crystal  space group  theory  remark  result  experimental value
α-mercury sulfide  -  r2SCAN+D3(BJ)  -  unit-cell parameter c 9.556 angstrom; density ρ 8.000 g cm⁻³; nearest-neighbor distance averaged over all atoms 2.388 angstrom; minimum first-shell coordination distance d_min of S 2.388 angstrom; longest center-to-vertex distance in the S coordination polyhedron 2.388 angstrom  a = 4.15, c = 9.51 Å (cinnabar), density 8.176 g/cm³ (cinnabar, 298 K, artificial)
Au2CsF3  Immm  DFT (r2SCAN)  doubtful: two programs disagree under PBEsol  unit-cell parameter c 15.00 angstrom  -